Calculated properties

Q: What does PBEsol barriers and modes in the five-frequency model give for Sb solute in Cu at T = 230 °C?
A: The log₁₀ D_solute (cm²/s) is -19.24.

Q: What does PBEsol barriers and modes in the five-frequency model give for solute Tl in host Cu (T = 253 °C, −0.8 GPa applied) (remark: positive pressure is hydrostatic tension)?
A: The log₁₀ D_solute (cm²/s) is -19.44.